Simulation summary

r2SCAN run on AlGa2Rh5 (Pbam, orthorhombic) finished: CIELAB lightness L* = 83, a* (CIELAB colour) = -1, CIELAB b* = 2, CIELAB chroma = 2
r2SCAN run on Fe2NbSc (Fm-3m, cubic) finished: CIELAB lightness L* = 80, a* (CIELAB colour) = 1, CIELAB b* = 2, CIELAB chroma = 3
r2SCAN run on YCu2GaSi (I4mm) finished: CIELAB lightness L* = 75, a* (CIELAB colour) = 2, CIELAB b* = 5, CIELAB chroma = 5
r2SCAN run on CdHgTi4N2 (P-6m2, hexagonal) finished: CIELAB lightness L* = 78, a* (CIELAB colour) = -3, CIELAB b* = 3, CIELAB chroma = 4